According to rev-vdW-DF2, CH3C(C)C(C)CHCHCC on Ru(0001) has a Bader net charge Q_ads of -1.62 e, a ΔΦ upon adsorption (1 adsorbate per 1.02 nm²) of -0.75 eV and a highest harmonic wavenumber of the adsorbate of 3059 cm-1.
At the rev-vdW-DF2 level, BHI adsorbed on Mo(110) (remark: some starts fell apart, so it may be short-lived) shows a Bader net charge Q_ads of -0.72 e, a ΔΦ upon adsorption (1 adsorbate per 1.12 nm²) of -0.23 eV and a highest harmonic wavenumber of the adsorbate of 2066 cm-1.